First-principles data

Compound & Space group & Method & Remark & top zone-centre optical mode [cm⁻¹] \\
\hline
Cs$_2$TeCl$_3$Br$_3$ & R3m & DFT-PBEsol & without LO-TO splitting & 254 \\
magnesium lutetium oxide (MgLu$_2$O$_4$) & I4/mmm & SevenNet-l3i5 (machine-learned potential) & without LO-TO splitting & 894 \\